Calculated properties

According to PBEsol on HSE06 geometries, the (F_O–Ga_Zr) defect complex in monoclinic zirconium(IV) oxide (No. 14) (charge -1, spin 1/2, on the O site with 3 Zr at a mean 2.09 Å, about C1 symmetry, nucleus: F with 2 Zr at 2.09 to 2.21 Å, part of the defect, 2.43 Å from the atom with the most spin) (remark: this charge is never the stable one; in a test radical the isotropic part was over 25% off the all-electron value) has an isotropic ¹⁹F hyperfine coupling a of 386 MHz and an axial ¹⁹F hyperfine coupling b (A∥ = a + 2b) of 28.4 MHz.